Q: What does r2SCAN give for LaYbSeS2 in Cmc21?
A: The density is 6.120 g cm⁻³, the mean nearest-neighbour distance is 2.722 Å, the unit-cell parameter a is 3.996 Å, the b-axis lattice constant is 12.89 Å, the c is 9.590 Å and the average distance between S and its 2 nearest neighbours is 2.664 Å.

Task: estimate the r2SCAN result for Co1 Pt3 Si8 Ti2 W2 in C2/m (remark: doubtful: the cell and its end members may not have kept one structure).
Answer: ΔH_mix relative to TiWPt₂Si₄ (P2/m) and TiWCo₂Si₄ (P2/m) -1.401 meV/atom

Task: estimate the r2SCAN result for a slab cut parallel to the (110) plane of barium vanadium trisulfide (BaVS₃) (about 11 Å thick, with O for the outermost S).
Answer: total magnetic moment per atom 0.2 Bohr magnetons per atom

Task: estimate the MACE-MPA-0 (machine-learned potential) result for As1 Ga4 In1 P4 in C2.
Answer: cell volume per atom 23 Å³/atom